{"formula": "eta-Mn3N2", "sg": "I4/mmm", "xc": "DFT-r2SCAN", "density [g/cm³]": 6.05, "energy above competing phases [meV/atom]": -57, "cohesive energy [eV/atom]": 4.44, "states at Fermi level [per eV per atom]": 0.28}
{"formula": "CeThO4", "sg": "R-3m", "case": "temperature: 300, mass of: Th, mass: 140.1", "xc": "Boltzmann equation in r2SCAN, with Th's mass set to 140.1", "share of the lattice thermal conductivity that is tunnelling between modes at 300 K by the Boltzmann equation in r2SCAN, with one element's mass changed [%]": 5.35, "share of the heat-carrying phonons' scattering that is by four-phonon collisions at 300 K by the Boltzmann equation in r2SCAN, with one element's mass changed [%]": 4.3, "free path beyond which half of the heat is carried at 300 K by the Boltzmann equation in r2SCAN, with one element's mass changed [nm]": 19.6, "lattice thermal conductivity along a at 300 K by the Boltzmann equation in r2SCAN, with one element's mass changed [W/(m K)]": 9.84, "lattice thermal conductivity along b at 300 K by the Boltzmann equation in r2SCAN, with one element's mass changed [W/(m K)]": 9.84, "lattice thermal conductivity along c at 300 K by the Boltzmann equation in r2SCAN, with one element's mass changed [W/(m K)]": 10.35}
{"formula": "Li₅NbO₅", "sg": "C2/m", "case": "(010) surface plane", "xc": "DFT-r2SCAN", "surface energy [J/m2]": 0.63}
{"formula": "Ti₅FeOs₂O", "sg": "P4/mmm", "xc": "r2SCAN, with independent particles", "film's extinction coefficient k at 365 nm": 3.31, "film's refractive index n at 365 nm": 3.32}
{"formula": "ordered MgSe₀.₅S₀.₅", "sg": "P4̄m2", "case": "temperature: 300", "xc": "Boltzmann equation in the hybrid HSE06", "mean lattice thermal conductivity at 300 K by the Boltzmann equation in HSE06 [W/(m K)]": 20.22, "lattice thermal conductivity in HSE06 at 300 K in the worst direction [W/(m K)]": 17.4, "ratio of the best direction's lattice thermal conductivity to the worst's at 300 K by the Boltzmann equation in HSE06": 1.25, "mean width of the phonons, as a share of their frequency, at 300 K by the Boltzmann equation in HSE06 [%]": 0.72, "share of the lattice thermal conductivity that is tunnelling between modes at 300 K by the Boltzmann equation in HSE06 [%]": 0.40}
{"formula": "Ti4NbN4", "sg": "I4/m", "xc": "DFT-r2SCAN", "shear modulus [GPa]": 154, "Young's modulus [GPa]": 388}
{"formula": "K3Mo4O12", "sg": "Im-3m", "xc": "DFT-r2SCAN", "bulk modulus [GPa]": 215}
{"formula": "In₂SnTe₃", "sg": "I4/mmm", "xc": "r2SCAN+rVV10", "magnetic moment [μB/atom]": 0.00}
{"formula": "RbBeP", "sg": "Pnma", "case": "temperature: 300", "xc": "r2SCAN+rVV10", "lattice thermal conductivity in its best direction at 300 K by the Boltzmann equation in r2SCAN [W/(m K)]": 9.55, "mean lattice thermal conductivity with one isotope of each element at 300 K by the Boltzmann equation in r2SCAN [W/(m K)]": 3.87, "share of the heat-carrying phonons' scattering that is by four-phonon collisions at 300 K by the Boltzmann equation in r2SCAN [%]": 17.0, "free path beyond which half of the heat is carried at 300 K by the Boltzmann equation in r2SCAN [nm]": 10.1, "lattice thermal conductivity along a at 300 K by the Boltzmann equation in r2SCAN [W/(m K)]": 0.99, "lattice thermal conductivity along b at 300 K by the Boltzmann equation in r2SCAN [W/(m K)]": 9.55}
{"formula": "Ir₆Zn₂B", "sg": "Fm3̄m", "case": "(331) surface plane", "xc": "DFT-r2SCAN", "surface energy [J/m2]": 2.21}
{"formula": "BaMg2Bi2", "sg": "P-3m1", "xc": "DFT-r2SCAN", "density [g/cm³]": 5.85, "energy above competing phases [meV/atom]": -101, "cohesive energy [eV/atom]": 2.80, "experiment": "density 5.95 g/cm³ (Al2CaSi2 type, X-ray density)"}
{"formula": "CrOs₃B₈", "sg": "P6₃/mmc", "xc": "DFT-r2SCAN", "resistivity at 300 K [μΩ cm]": 9.4}
{"formula": "NaCl-type indium monoarsenide", "case": "(110) surface plane", "xc": "DFT-r2SCAN", "surface energy [J/m2]": 0.53, "experiment": "InAs (F-43m): surface energy 0.43 J/m² (single crystal, (110) face, indentation)"}
{"formula": "SnTa₂O₆", "sg": "Pnma", "xc": "DFT-r2SCAN", "magnetic moment [μB/atom]": 0.00}
{"formula": "ScGaO₃", "sg": "P6₃cm", "xc": "DFT-r2SCAN", "density [g/cm³]": 4.97, "energy above competing phases [meV/atom]": -1, "cohesive energy [eV/atom]": 6.05}
{"formula": "Ba₃GaN₃", "sg": "P6₃/m", "case": "temperature: 900, bands: hse06, carriers: electrons, doping: 19", "xc": "r2SCAN's bands fitted to HSE06's (with spin-orbit coupling)", "band gap of the bands used, in HSE06 with spin-orbit coupling [eV]": 1.18}